When C6H8Cl2O4Pb2 (No. 14) is calculated with r2SCAN+rVV10, the ΔHf is -0.72 eV atom⁻¹.

When GaTa4Te8 (No. 216) is calculated with r2SCAN+rVV10, the ΔHf is -0.41 eV atom⁻¹.

When Ce3ReN6 (No. 36) is calculated with r2SCAN, the ΔHf is -1.33 eV atom⁻¹.

When C10H12N8O4 (No. 15) is calculated with r2SCAN+rVV10, the ΔHf is -0.33 eV atom⁻¹.

We ran r2SCAN on ScRh4Zn3 (No. 166) and found that its ΔHf is -0.64 eV atom⁻¹.

We ran r2SCAN+rVV10 on LiBaAuSe2 (No. 67) and found that its ΔHf is -1.36 eV atom⁻¹.

When K3NaTh2Se6 (C2/m) is calculated with r2SCAN+rVV10, the ΔHf is -1.79 eV atom⁻¹.

When K3CeCl6 (No. 148) is calculated with r2SCAN+U, the ΔHf is -2.43 eV atom⁻¹.